First-principles data

F-Ge(111) surface with each top Ge atom singly terminated, etch step (*Ge)2GeF2 + H2O(g) → (*Ge)GeF2(OH) + *GeH (H2O breaking the Ge-Ge back bond; once the site has reacted with 1 F2), cell area 1.25 nm² | transition-state theory on r²SCAN+rVV10 (remark: this method missed its lab check on barriers; an adsorbed atom starts beneath the surface) | log10 of the forward rate per vacant site (s⁻¹) from the gas at a reactant partial pressure of 1 Torr and 25 °C -6.1 | log10 of the forward rate per vacant site (s⁻¹) from the gas at a reactant partial pressure of 1 Torr and 250 °C -2.5 | log10 of the forward rate per vacant site (s⁻¹) from the gas at a reactant partial pressure of 1 Torr and 600 °C -0.5 | log10 of the rate constant in s⁻¹ for passage from the adsorbed state through the TS at 25 °C -5.4 | log10 of the rate constant in s⁻¹ for passage from the adsorbed state through the TS at 250 °C 2.3 | log10 of the rate constant in s⁻¹ for passage from the adsorbed state through the TS at 600 °C 6.5
(101) face of low cristobalite (SiO2) bearing 4.9 Cl atoms per nm², etch step (*O)SiCl3 + HCl(g) → *OH + SiCl4(g) (HCl breaking the last Si-O back bond; once the site has reacted with 2 HCl), cell area 1.63 nm² | transition-state theory on RPBE//r²SCAN+rVV10 (remark: r2SCAN+rVV10 missed its lab check on barriers) | log10 of the forward rate per vacant site (s⁻¹) from the gas at a reactant partial pressure of 1 Torr and 25 °C -33.0 | log10 of the forward rate per vacant site (s⁻¹) from the gas at a reactant partial pressure of 1 Torr and 250 °C -18.0 | log10 of the forward rate per vacant site (s⁻¹) from the gas at a reactant partial pressure of 1 Torr and 600 °C -9.9
β-Si3N4(0001) with 6.0 × 10¹⁴ NH2/cm² and 6.0 × 10¹⁴ NH/cm², etch step (*N)2(*NH)SiH + HCl(g) → (*N)2(*NH)SiCl + H2(g) (HCl replacing H), cell area 1.50 nm² | transition-state theory on HSE06-D3(BJ)//r²SCAN+rVV10 with a CCSD(T) cluster correction (remark: r2SCAN+rVV10 missed its lab check on barriers; a higher saddle may lie on the way) | log10 of the forward rate per vacant site (s⁻¹) from the gas at a reactant partial pressure of 1 Torr and 250 °C -8.0 | log10 of the forward rate per vacant site (s⁻¹) from the gas at a reactant partial pressure of 1 Torr and 600 °C -3.5
(100) silicon with a 2×1 dimer reconstruction and every dimer atom singly H-terminated, etch step (*Si)2(*SiH)Si(NH2) + HCl(g) → (*Si)2SiCl(NH2) + *SiH2 (HCl breaking the Si-Si dimer bond), cell area 1.18 nm² | transition-state theory on HSE06-D3(BJ)//r²SCAN+rVV10 (remark: r2SCAN+rVV10 missed its lab check on barriers; a higher saddle may lie on the way) | log10 of the forward rate per vacant site (s⁻¹) from the gas at a reactant partial pressure of 1 Torr and 25 °C -11.7 | log10 of the forward rate per vacant site (s⁻¹) from the gas at a reactant partial pressure of 1 Torr and 250 °C -5.6 | log10 of the forward rate per vacant site (s⁻¹) from the gas at a reactant partial pressure of 1 Torr and 600 °C -2.2